Simulation summary

When NbAs(103) [I41md] grown on Sr2GeSe4(010) [Ama2] is calculated with r2SCAN+rVV10, the shortest nearest-neighbor distance across the interface is 2.68 angstrom and the potential step due to the interface dipole is 1.15 eV. We ran r2SCAN+rVV10 on Nb4AlC3(0001) [P63/mmc] grown on Bi2Se3(0001) [R-3m] and found that its shortest nearest-neighbor distance across the interface is 2.61 angstrom and its potential step due to the interface dipole is -0.657 eV. When Ta2AlC(0001) [P63/mmc] grown on BaTiO3(11-20) [R3m] is calculated with r2SCAN+rVV10, the shortest nearest-neighbor distance across the interface is 1.98 angstrom and the potential step due to the interface dipole is 1.46 eV. When TiN(100) [Fm-3m] grown on Li2ZrF6(10-10) [P-31m] is calculated with r2SCAN+rVV10, the shortest nearest-neighbor distance across the interface is 2.28 angstrom and the potential step due to the interface dipole is 0.370 eV. We ran r2SCAN+rVV10 on P63/mmc Dy(10-10) on Ia-3 Gd2O3(110) and found that its shortest nearest-neighbor distance across the interface is 2.14 angstrom and its potential step due to the interface dipole is 2.27 eV. When Ni3Si(100) [Pm-3m] grown on Y2Si2O7(110) [C2/m] is calculated with r2SCAN+rVV10, the shortest nearest-neighbor distance across the interface is 1.92 angstrom and the potential step due to the interface dipole is 1.55 eV. We ran r2SCAN+rVV10 on Pm-3m FeCo(110) on P21/m TiS3(001) and found that its shortest nearest-neighbor distance across the interface is 2.11 angstrom and its potential step due to the interface dipole is -0.0239 eV. We ran r2SCAN+rVV10 on V3B2(100) [P4/mbm] grown on CdSnP2(100) [I-42d] and found that its shortest nearest-neighbor distance across the interface is 1.98 angstrom and its potential step due to the interface dipole is -0.293 eV. When LiPd(10-11) [P-6m2] grown on YVO4(100) [I41/amd] is calculated with r2SCAN+rVV10, the shortest nearest-neighbor distance across the interface is 1.88 angstrom and the potential step due to the interface dipole is -0.811 eV. When HfSiS(001) [P4/nmm] grown on TlF3(010) [Pnma] is calculated with r2SCAN+rVV10, the shortest nearest-neighbor distance across the interface is 1.99 angstrom and the potential step due to the interface dipole is -2.48 eV. We ran r2SCAN+rVV10 on Pd(100) [Fm-3m] grown on Si(100) [Fd-3m] and found that its shortest nearest-neighbor distance across the interface is 2.36 angstrom and its potential step due to the interface dipole is 0.0141 eV. When Cu(111) [Fm-3m] grown on KTbS2(10-14) [R-3m], lattice match 3 is calculated with r2SCAN+rVV10, the shortest nearest-neighbor distance across the interface is 2.39 angstrom and the potential step due to the interface dipole is 1.96 eV. When YSi2(001) [I41/amd] grown on Si3Ge(110) [P-4m2] [diamond structure (100)] is calculated with r2SCAN+rVV10, the shortest nearest-neighbor distance across the interface is 2.43 angstrom and the potential step due to the interface dipole is -0.190 eV. We ran r2SCAN+rVV10 on CrB(010) [Cmcm] grown on Bi2Te3(0001) [R-3m] and found that its shortest nearest-neighbor distance across the interface is 2.45 angstrom and its potential step due to the interface dipole is -0.313 eV. When Ni3S2(21-31) [R32] grown on SrZrN2(10-14) [R-3m] is calculated with r2SCAN+rVV10, the shortest nearest-neighbor distance across the interface is 2.73 angstrom and the potential step due to the interface dipole is 2.04 eV. We ran r2SCAN+rVV10 on Pm-3m PrHg(110) on Fm-3m BaF2(111) and found that its shortest nearest-neighbor distance across the interface is 2.39 angstrom and its potential step due to the interface dipole is 0.973 eV. We ran r2SCAN+rVV10 on C(0001) [P63/mmc] grown on CsGeI3(11-20) [R3m] and found that its shortest nearest-neighbor distance across the interface is 3.67 angstrom and its potential step due to the interface dipole is -0.0711 eV. We ran r2SCAN+rVV10 on C2/m TaTe2(20-1) on Fd-3m MgAl2O4(111) and found that its shortest nearest-neighbor distance across the interface is 2.64 angstrom and its potential step due to the interface dipole is 1.25 eV. When TiSi2(021) [Cmcm] grown on CaPtO3(110) [Cmcm] is calculated with r2SCAN+rVV10, the shortest nearest-neighbor distance across the interface is 1.66 angstrom and the potential step due to the interface dipole is -1.01 eV. When Ag2SO4(001) [Fddd] grown on AgLaOS(001) [P4/nmm], lattice match 2 is calculated with r2SCAN+rVV10, the shortest nearest-neighbor distance across the interface is 2.32 angstrom and the potential step due to the interface dipole is 1.41 eV. We ran r2SCAN+rVV10 on ScS(100) [Fm-3m] grown on PtS2(0001) [P-3m1] and found that its shortest nearest-neighbor distance across the interface is 2.47 angstrom and its potential step due to the interface dipole is -2.55 eV. When Mo5Si3(110) [I4/mcm] grown on InP(110) [F-43m] is calculated with r2SCAN+rVV10, the shortest nearest-neighbor distance across the interface is 2.31 angstrom and the potential step due to the interface dipole is -0.0993 eV. We ran r2SCAN+rVV10 on Ta(110) [Im-3m] grown on InAs(110) [F-43m] and found that its shortest nearest-neighbor distance across the interface is 2.54 angstrom and its potential step due to the interface dipole is 0.410 eV. When Ni3B(011) [Pnma] grown on NdN(100) [Fm-3m] is calculated with r2SCAN+rVV10, the shortest nearest-neighbor distance across the interface is 1.83 angstrom and the potential step due to the interface dipole is 1.99 eV. We ran r2SCAN+rVV10 on Pm-3m FeNi3(110) on P6/mmm Li3N(10-10) and found that its shortest nearest-neighbor distance across the interface is 2.10 angstrom and its potential step due to the interface dipole is 2.83 eV. When NiGe(101) [Pnma] grown on TlSbTe2(10-14) [R-3m] is calculated with r2SCAN+rVV10, the shortest nearest-neighbor distance across the interface is 2.45 angstrom and the potential step due to the interface dipole is 0.382 eV. When Ag(110) [Fm-3m] grown on Cu3NbS4(110) [P-43m], lattice match 3 is calculated with r2SCAN+rVV10, the shortest nearest-neighbor distance across the interface is 2.43 angstrom and the potential step due to the interface dipole is -0.285 eV. When Pnma PtSi(011) on P4/nbm BaAl2Te4(100) is calculated with r2SCAN+rVV10, the shortest nearest-neighbor distance across the interface is 2.58 angstrom and the potential step due to the interface dipole is 0.718 eV. When Re(0001) [P63/mmc] grown on Sr3SiO(100) [Pnma] is calculated with r2SCAN+rVV10, the shortest nearest-neighbor distance across the interface is 2.51 angstrom and the potential step due to the interface dipole is 3.09 eV. We ran r2SCAN+rVV10 on R-3m PtCoO2(0001) on C2/m Sc2Si2O7(110) and found that its shortest nearest-neighbor distance across the interface is 2.03 angstrom and its potential step due to the interface dipole is 0.360 eV. We ran r2SCAN+rVV10 on Re(10-11) [P63/mmc] grown on Mg4Nb2O9(0001) [P-3c1] and found that its shortest nearest-neighbor distance across the interface is 2.08 angstrom and its potential step due to the interface dipole is 2.15 eV. We ran r2SCAN+rVV10 on MoP(10-10) [P-6m2] grown on Cu2CdSiS4(010) [Pmn21], lattice match 3 and found that its shortest nearest-neighbor distance across the interface is 2.24 angstrom and its potential step due to the interface dipole is 0.351 eV.